* As1 Pd1 Zr1(102) surface in Pmmn: r2SCAN E_ads(C) from r2SCAN 2.222 eV, r2SCAN E_ad(CH3) 0.01 eV, r2SCAN adsorption energy of C relative to that of CH3 2.22 eV
* Co4Ga3Sn in R-3m, (0001) surface, slab: large: r2SCAN E_ads(C) from r2SCAN 2.296 eV